Computed values

| Crystal | Case | Functional | Remark | Result |
|---|---|---|---|---|
| Si | substitutional C atom next to a substitutional Au atom (C_Si–Au_Si), charge +1, Cs but nearly C3v symmetry, local vibrational mode: the 2nd highest of 2 | HSE06 at r2SCAN's lattice | - | ω_harm (64-site cell, 1 k-point) 609 cm⁻¹ |
| clean RuAl(110) | C atom (bonded to 3 H and Si; one of 3 alike) of intact adsorbed SiMe3(OMe), adsorbed at a surface density of 1.00 × 10¹⁴ per cm² | PBEsol ΔSCF on r2SCAN+rVV10 geometries | not checked against measurements; at best metastable, as a reacted form is lower; the hole is probably overscreened in this small cell; a charge-transfer final state, so the main line may lie higher | core-level C 1s binding-energy shift (relative to C bonded to 3 H and Si in gaseous SiMe3(OMe), after adding the adsorbate-free surface's work function) 0.19 eV |